Task: estimate the AM05 result for ZrPdAuZn (F-43m).
Answer: theoretical band gap 0.00 eV

Q: What does HSE06 give for TeSe3O (P1) (-2% biaxial strain in the (010) plane)?
A: The theoretical band gap is 2.12 eV.

Task: estimate the M06 result for SrMg3S4 (Cmmm).
Answer: theoretical band gap 4.12 eV

Task: estimate the r2SCAN result for tetragonal ordered ZnSe$_{0.4}$Te$_{0.6}$ (I$\bar{4}$m2).
Answer: theoretical band gap 1.52 eV

Task: estimate the r2SCAN+D3(BJ) result for tetragonal V$_{2}$Se (P4/nmm).
Answer: theoretical band gap 0.00 eV

Task: estimate the HSE06 result for monoclinic MoTa$_{2}$VC$_{2}$ (Pm).
Answer: theoretical band gap 0.00 eV

Task: estimate the HISS result for rhombohedral LaGaO3 (R-3c).
Answer: theoretical band gap 6.77 eV
When LaGaO3 (orthorhombic perovskite, Pnma) is measured, the band gap is 4.4 eV.

Q: What does HSE06 give for rhombohedral GaAl$_{2}$B$_{2}$Sb$_{5}$ (R3m)?
A: The theoretical band gap is 0.17 eV.

Q: What does DSH give for hexagonal ordered GaTe$_{0.5}$S$_{0.5}$ (P6$_{3}$mc) (biaxial ε$_{∥}$ = +1.6%, (0001) plane)?
A: The theoretical band gap is 1.75 eV.

Task: estimate the PBEsol result for SrLi6F8 (R-3).
Answer: theoretical band gap 7.43 eV

Task: estimate the vdW-DF-cx result for trigonal GeZr$_{2}$S$_{3}$Se$_{3}$ (P3m1).
Answer: theoretical band gap 0.00 eV

Q: What does GW (G0W0@HSE06) give for Na2BiIO6 (Fm-3m)?
A: The theoretical band gap is 3.16 eV.

Q: What does HSE06+D3(BJ) give for 1T-TiS2 (P-3m1)?
A: The theoretical band gap is 0.39 eV.
In experiments on it, the band gap is 0.17 eV (1T).

Task: estimate the HSE06 result for trigonal BaCaZn$_{2}$Pb$_{2}$ (P$\bar{3}$m1).
Answer: theoretical band gap 0.00 eV

Task: estimate the HSE06 result for hexagonal TaRu$_{5}$ (P$\bar{6}$2m).
Answer: theoretical band gap 0.00 eV

Task: estimate the r2SCAN+D3(BJ) result for tetragonal ordered Ga$_{0.2}$Al$_{0.8}$N (I$\bar{4}$) (under 10 GPa pressure).
Answer: theoretical band gap 4.05 eV

Task: estimate the r2SCAN result for rhombohedral AlN (R3m) (uniaxial [0001] strain of -1.6%).
Answer: theoretical band gap 4.38 eV
Experimentally, unstrained AlN (P63mc) has a band gap of 6.0 eV (direct).

Task: estimate the GW (G0W0@r2SCAN) result for trigonal ZrSn$_{2}$O$_{6}$ (P$\bar{3}$1m) (cell parameters taken from ZrGe$_{2}$O$_{6}$).
Answer: theoretical band gap 7.07 eV

Q: What does HSE06 give for monoclinic ordered Sr$_{0.25}$Ca$_{0.75}$Se$_{2}$ (P2)?
A: The theoretical band gap is 1.35 eV.

Task: estimate the PBEsol result for cubic MnAl (Pm$\bar{3}$m) (biaxial ε$_{∥}$ = +1%, (111) plane).
Answer: theoretical band gap 0.00 eV

Task: estimate the r2SCAN result for SnGe4O9 (C2).
Answer: theoretical band gap 3.84 eV

Task: estimate the HSE12 result for hexagonal RbCuSe (P6$_{3}$/mmc) (cell parameters taken from KCuSe).
Answer: theoretical band gap 1.95 eV

Task: estimate the TASK result for Hf2N2O (I4/mmm).
Answer: theoretical band gap 2.94 eV

Q: What does HISS give for trigonal InGa$_{3}$Sb$_{3}$As (P3m1)?
A: The theoretical band gap is 0.00 eV.